IrAlCu2 (P4mm) was studied in HSE06, where its V/N equals 12.8 Å³/atom.

Ru4Ti4C3N (I4mm) was studied in BEEF-vdW, where its V/N equals 11.6 Å³/atom.

Pt2AuHg3 (P4/mmm) (at 3 GPa) was studied in BEEF-vdW, where its V/N equals 19.0 Å³/atom.

Within HSE06, Ra2SrCaBr8 (C2/m) (+2% uniaxial strain along [010]) is found to have a V/N of 36.8 Å³/atom.

Si2Sb2TeSe5 (P1) was studied in optPBE-vdW, where its V/N equals 28.9 Å³/atom.

Nb3HfC4 (Pm-3m) was studied in OFR2, where its V/N equals 11.4 Å³/atom.

AgLaAs (P-6m2) was studied in SevenNet-0 (machine-learned potential), where its V/N equals 24.3 Å³/atom.

Mg6Pd2Zn (P-3m1) was studied in r2SCAN, where its V/N equals 17.8 Å³/atom.